Compound  Symmetry  Theory  Result
RuBiSb  P21/c  r²SCAN  field gradient Vzz (Ru) 13.4 ×10²¹ V/m²; field gradient's asymmetry (Ru) 0.69; quadrupole coupling size (Ru) 149 MHz; highest NQR line (Ru) 41.6 MHz; field gradient Vzz (Bi) -57.1 ×10²¹ V/m²; field gradient's asymmetry (Bi) 0.81
TiNiRhGa  I-4m2  r²SCAN  electrons per atom (filled shells, Ga 4s) 1.2; band centre from the Fermi level (filled shells, Ga 4s) -7.73 eV; electrons per atom (filled shells, Ga 4p) 2.6; band centre from the Fermi level (filled shells, Ga 4p) -3.82 eV